Simulation summary

crystal  space group  system  functional  remark  result
S4ScTa  P2/m, #10  biaxial ε_∥ = +0.8%, (100) plane  HSE06+D3  -  longest distance from Ta to its first shell of neighbours 2.470 Å; strain normal to the (100) plane -0.277 %
Al3As2P  P-3m1, #164  -  DFT (PBEsol)  -  formation energy -0.28 eV per atom
FeCo6Ni2  Immm  -  DFT (r2SCAN)  -  largest spin moment on one atom 2.886 μB
Bi8Ga3In5  C2/m, #12  -  DFT-LDA  doubtful  density of states within about 0.4 eV of the Fermi level 0.614 states/eV per atom
Ge3Si4  R-3m  -  DFT (PBEsol)  -  density 4.406 g/cm³; mean distance to the nearest neighbour 2.518 Å; lattice constant a 3.623 Å; lattice constant c 32.84 Å; mean distance from the Ge site to its 8 nearest neighbours 2.749 Å
Br6In2W  Fm-3m, #225  -  DFT-LDA  -  volume 26.9 Å³ per atom
C4Cl6  C2/m, #12  under 1.5 GPa  r2SCAN+D3(BJ)  doubtful: two programs disagree under rVV10  electron effective mass 1.25 electron masses
HfN5Ti4  I4/mmm, #139  -  TM  -  density of states within about 0.2 eV of the Fermi level 0.419 states/eV per atom
CsN4RbV2  F-43m, #216  biaxial ε_∥ = -2.4%, (001) plane  DFT (r2SCAN)  -  energy relative to the unstrained cell 8.898 meV/atom; mean in-plane stress, positive in tension -3.245 GPa
Co5Ga6Mn  Cmmm, #65  -  PET-OMat-S (machine-learned potential)  -  volume 12.1 Å³ per atom
LuNi2 Laves phase  Fd-3m, #227  -  optPBE-vdW  -  lowest optical phonon at the zone centre (negative if imaginary) 108.1 cm⁻¹
La5LuSb6  C2/m, #12  -  PET-MAD-S 1.6 (machine-learned potential)  -  lowest optical phonon at the zone centre (negative if imaginary) 52.12 cm⁻¹
Hg2SeTe5Zn4  P3m1, #156  -  DFT (PBEsol)  -  lowest optical phonon at the zone centre (negative if imaginary) 17.88 cm⁻¹
Cd3Hg2Te6Zn  P3m1, #156  -  Stillinger-Weber (force field)  -  bulk modulus 45 GPa
MoPt2S6  C2/m  -  r2SCAN+rVV10  -  density of states within about 0.2 eV of the Fermi level 0.144 states/eV per atom; spin polarisation near the Fermi level 88.37 %; largest spin moment on one atom 1.654 μB
zirconium monosilicide  Cmmm, #65  -  DFT-LDA  -  density of states within about 0.2 eV of the Fermi level 0.462 states/eV per atom; mean Fermi velocity 4.871 10⁵ m/s